| Formula | Symmetry | Case | Theory | Remark | Result | measured |
|---|---|---|---|---|---|---|
| trigonal ZnCdMg2O4 | P3m1 | - | DFT-PBEsol | doubtful | mean high-frequency relative permittivity 4.335 | - |
| 3C-AlN | - | -1% strain applied along the [001] axis | DFT-PBEsol | - | mean high-frequency relative permittivity 4.634; orientationally averaged refractive index in the long-wavelength limit 2.153; optical birefringence (extraordinary minus ordinary) 0.003 | unstrained AlN (P63mc): refractive index = 2.19 (at 589 nm); unstrained AlN (zinc blende, F-43m): electronic permittivity = 4.2 |
| cubic Mg3PCl3 | Pm-3m | - | DFT-PBE | - | mean high-frequency relative permittivity 4.535; orientationally averaged refractive index in the long-wavelength limit 2.130; optical birefringence (extraordinary minus ordinary) 0.000 | - |
| monoclinic Al2InSc3N6 | Cm | biaxially strained by +0.75% in the (001) plane | DFT-PBEsol | doubtful | mean high-frequency relative permittivity 8.593; orientationally averaged refractive index in the long-wavelength limit 2.931 | - |